tetragonal PbSn [No. 129], 2 + 2 superlattice | GGA-PBE | direction-averaged Drude plasma frequency: 8.984 eV | Drude plasma frequency for light polarized in the basal plane: 9.144 eV | Drude plasma energy ħω_p along the c axis: 8.656 eV | direction-averaged resistivity scaling figure of merit (ρ0λ): 8.068 10⁻¹⁶ Ω m² | (ρλ)_ab: 7.726 10⁻¹⁶ Ω m² | c-axis resistivity–mean free path product: 8.853 10⁻¹⁶ Ω m²
palladium | GGA-PBE | direction-averaged Drude plasma frequency: 7.428 eV | direction-averaged resistivity scaling figure of merit (ρ0λ): 4.146 10⁻¹⁶ Ω m²; vs lab value: plasma energy = 5.67 eV (from infrared Drude fit, optical)